DFT results

LaIrCuZn (R3m, No. 160)
functional: PBEsol
volume: 19 Å³ per atom

Ti2N2O (I4/mmm)
functional: PBEsol
volume: 14 Å³ per atom

half-Heusler HfIrAs (F-43m)
functional: r²SCAN
volume: 19 Å³ per atom

GaAl4N2As3 (R3m), +0.75% biaxial strain in the (0001) plane
functional: PBEsol
volume: 18 Å³ per atom

copper(I) tetracyanoborate (P-43m, No. 215), biaxial ε∥ = -0.8%, (001) plane
functional: r²SCAN
volume: 16 Å³ per atom

ZnGa (R-3m, No. 166)
functional: PET-OMat-S (machine-learned potential)
volume: 17 Å³ per atom

vacancy-ordered double perovskite cesium zirconium bromide (Fm-3m, No. 225)
functional: r²SCAN+D3(BJ)
volume: 35 Å³ per atom

Ca2LaTaO6 (R-3), at 5 GPa
functional: r²SCAN+SOC
volume: 14 Å³ per atom